Within CCSD(T)//ωB97X-D3(BJ), the gas-phase dissociative ionization e⁻ + TiF4(NCMe) → TiF4⁺ + MeCN + 2 e⁻ (NCMe: acetonitrile) (remark: not checked against measurements; some of this molecule's thresholds have a large triples correction) is found to have a thermochemical threshold at 0 K of 15.04 eV.
the gas-phase dissociative electron attachment e⁻ + Zr(GeH3)(NMe2)3 → Zr(GeH3)(NMe2)2 + NMe2⁻ was studied in B2GP-PLYP-D3(BJ)//ωB97X-D3(BJ) (remark: not checked against measurements), where its thermochemical threshold at 0 K equals 3.71 eV.
Within ωB97M-V//ωB97X-D3(BJ), the gas-phase dissociative electron attachment e⁻ + Hf(allyl)(NMe2)3 → Hf(NMe2)3 + allyl⁻ (remark: not checked against measurements) is found to have a thermochemical threshold at 0 K of 2.59 eV.
Within CCSD(T)//ωB97X-D3(BJ), the gas-phase dissociative electron attachment e⁻ + SiH3(NsBu2) → SiH3 + NsBu2⁻ (remark: not checked against measurements) is found to have a thermochemical threshold at 0 K of 2.82 eV.
Within CCSD(T)//ωB97X-D3(BJ), the gas-phase dissociative ionization e⁻ + AlMe(NMe2)2 → Al(NMe2)2 + CH3⁺ + 2 e⁻ (remark: not checked against measurements) is found to have a thermochemical threshold at 0 K of 13.41 eV.
the gas-phase dissociative electron attachment e⁻ + Y(iPr-fmd)3 → Y(iPr-fmd)2⁻ + iPr-fmd (iPr-fmd: N,N'-diisopropylformamidinato) was studied in r2SCAN-D4//ωB97X-D3(BJ) (remark: not checked against measurements; a ground state's spin is unsure), where its thermochemical threshold at 0 K equals 5.22 eV.
Within ωB97M-V//ωB97X-D3(BJ), the gas-phase dissociative electron attachment e⁻ + W(CO)4(PMe3) → W(CO)4⁻ + PMe3 (remark: not checked against measurements) is found to have a thermochemical threshold at 0 K of 0.30 eV.
the gas-phase dissociative electron attachment e⁻ + TeH(NEt2) → TeH + NEt2⁻ was studied in r2SCAN-D4//ωB97X-D3(BJ) (remark: not checked against measurements), where its thermochemical threshold at 0 K equals 0.80 eV.
Within PBE0-D3(BJ)//ωB97X-D3(BJ), the gas-phase dissociative electron attachment e⁻ + PtHMe(cod) → PtMe(cod)⁻ (rearranged) + H (cod: 1,5-cyclooctadiene) (remark: not checked against measurements) is found to have a thermochemical threshold at 0 K of 2.26 eV.
Within r2SCAN-D4//ωB97X-D3(BJ), the gas-phase dissociative ionization e⁻ + MnCp(CO)(OH2) → MnCp(CO) + H2O⁺ + 2 e⁻ (remark: not checked against measurements; a ground state's spin is unsure) is found to have a thermochemical threshold at 0 K of 12.57 eV.
the gas-phase dissociative electron attachment e⁻ + Y(NMe2)2(OH) → Y(NMe2)(OH)⁻ + NMe2 was studied in B2GP-PLYP-D3(BJ)//ωB97X-D3(BJ) (remark: not checked against measurements), where its thermochemical threshold at 0 K equals 2.78 eV.
the gas-phase dissociative ionization e⁻ + Sn(SMe)4 → Sn(SMe)3 + SMe⁺ (rearranged) + 2 e⁻ was studied in PBE0-D3(BJ)//ωB97X-D3(BJ) (remark: not checked against measurements), where its thermochemical threshold at 0 K equals 10.73 eV.
Within CCSD(T)//ωB97X-D3(BJ), the dissociative attachment of a free electron to WF₄Cl₂ (gas phase, products WF₃Cl₂⁻ and F) (remark: not checked against measurements; some of this molecule's thresholds have a large triples correction) is found to have a thermochemical threshold at 0 K of 1.30 eV.
the gas-phase ion-pair formation e⁻ + La(SiMe3)Cl2 → LaCl2⁻ + SiMe3⁺ + e⁻ was studied in ωB97M-V//ωB97X-D3(BJ) (remark: not checked against measurements), where its thermochemical threshold at 0 K equals 7.23 eV.
the gas-phase dissociative electron attachment e⁻ + CrO2Et2 → CrO2Et + C2H5⁻ was studied in CCSD(T)//ωB97X-D3(BJ) (remark: not checked against measurements; some of this molecule's thresholds have a large triples correction), where its thermochemical threshold at 0 K equals 2.33 eV.
the gas-phase dissociative ionization e⁻ + FeCpMe(CO)2 → FeCp(CO)2⁺ + CH3 + 2 e⁻ was studied in B2GP-PLYP-D3(BJ)//ωB97X-D3(BJ) (remark: not checked against measurements), where its thermochemical threshold at 0 K equals 9.60 eV.
the gas-phase dissociative ionization e⁻ + InMe3(OMe2) → InMe3⁺ + Me2O + 2 e⁻ was studied in CCSD(T)//ωB97X-D3(BJ) (remark: not checked against measurements), where its thermochemical threshold at 0 K equals 8.67 eV.
the gas-phase dissociative ionization e⁻ + La(NMe2)2(OH) → La(NMe2)(OH) + NMe2⁺ (rearranged) + 2 e⁻ was studied in ωB97M-V//ωB97X-D3(BJ) (remark: not checked against measurements), where its thermochemical threshold at 0 K equals 9.16 eV.
Within ωB97M-V//ωB97X-D3(BJ), the gas-phase dissociative electron attachment e⁻ + Cr(CO)4(CNMe) → Cr(CO)3(CNMe)⁻ + CO (CNMe: methyl isocyanide) (remark: not checked against measurements) is found to have a thermochemical threshold at 0 K of 0.43 eV.
the gas-phase dissociative ionization e⁻ + YCl2(NEt2) → YCl2⁺ + NEt2 + 2 e⁻ was studied in B2GP-PLYP-D3(BJ)//ωB97X-D3(BJ) (remark: not checked against measurements), where its thermochemical threshold at 0 K equals 10.48 eV.
the gas-phase dissociative electron attachment e⁻ + Cr(CO)4(CNMe) → Cr(CO)4 + CNMe⁻ (as loosely held pieces) (CNMe: methyl isocyanide) was studied in r2SCAN-D4//ωB97X-D3(BJ) (remark: not checked against measurements), where its thermochemical threshold at 0 K equals 2.12 eV.
Within CCSD(T)//ωB97X-D3(BJ), the gas-phase ion-pair formation e⁻ + SiF2(OtBu) → SiF2⁻ + OtBu⁺ (rearranged) + e⁻ (remark: not checked against measurements) is found to have a thermochemical threshold at 0 K of 8.66 eV.
the gas-phase dissociative ionization e⁻ + Se(OH)(OtBu) → Se(OtBu) + OH⁺ + 2 e⁻ was studied in CCSD(T)//ωB97X-D3(BJ) (remark: not checked against measurements), where its thermochemical threshold at 0 K equals 15.81 eV.
the gas-phase dissociative ionization e⁻ + SbH(NEtMe)2 → Sb(NEtMe)2⁺ + H + 2 e⁻ was studied in B2GP-PLYP-D3(BJ)//ωB97X-D3(BJ) (remark: not checked against measurements), where its thermochemical threshold at 0 K equals 8.38 eV.
Within B2GP-PLYP-D3(BJ)//ωB97X-D3(BJ), the gas-phase dissociative electron attachment e⁻ + Cu(nacnac)(CNMe) → Cu(nacnac) + CNMe⁻ (as loosely held pieces) (CNMe: methyl isocyanide, nacnac: N,N'-dimethyl-2,4-pentanediiminato) (remark: not checked against measurements) is found to have a thermochemical threshold at 0 K of 1.79 eV.
Within r2SCAN-D4//ωB97X-D3(BJ), the gas-phase dissociative ionization e⁻ + VH(NHMe)3 → V(NHMe)3 + H⁺ + 2 e⁻ (remark: not checked against measurements) is found to have a thermochemical threshold at 0 K of 16.18 eV.
the reaction LaCl₂(NiPr₂)(g) + e⁻ → LaCl₂⁺(g) + NiPr₂(g) + 2e⁻ was studied in B2GP-PLYP-D3(BJ)//ωB97X-D3(BJ) (remark: not checked against measurements), where its thermochemical threshold at 0 K equals 9.83 eV.
the gas-phase ion-pair formation e⁻ + SbMe2(NEtMe) → SbMe(NEtMe)⁺ + CH3⁻ + e⁻ was studied in B2GP-PLYP-D3(BJ)//ωB97X-D3(BJ) (remark: not checked against measurements), where its thermochemical threshold at 0 K equals 8.63 eV.
the gas-phase dissociative ionization e⁻ + Si(NH2)(NMe2) → Si(NH2) + NMe2⁺ (rearranged) + 2 e⁻ was studied in CCSD(T)//ωB97X-D3(BJ) (remark: not checked against measurements), where its thermochemical threshold at 0 K equals 9.52 eV.
the gas-phase ion-pair formation e⁻ + Al(OH)(Me-amd)2 → Al(Me-amd)2⁺ + OH⁻ + e⁻ (Me-amd: N,N'-dimethylacetamidinato) was studied in r2SCAN-D4//ωB97X-D3(BJ) (remark: not checked against measurements), where its thermochemical threshold at 0 K equals 7.58 eV.
the gas-phase ion-pair formation e⁻ + VCp(OH) → V(OH)⁺ + Cp⁻ + e⁻ was studied in B2GP-PLYP-D3(BJ)//ωB97X-D3(BJ) (remark: not checked against measurements), where its thermochemical threshold at 0 K equals 9.58 eV.
the gas-phase dissociative ionization e⁻ + NbCl5(PMe3) → NbCl4(PMe3) + Cl⁺ + 2 e⁻ was studied in PBE0-D3(BJ)//ωB97X-D3(BJ) (remark: not checked against measurements), where its thermochemical threshold at 0 K equals 15.93 eV.